Simulation summary

We ran HSE06 on the (100) surface of BaAu2GaAl [I-4m2] (4.5 Å film) and found that its computed energy gap is 0.00 eV.

When tetragonal CuTi₂H₂(100) surface [No. 139] (4.7 Å thin film) is calculated with optB88-vdW, the computed energy gap is 0.00 eV.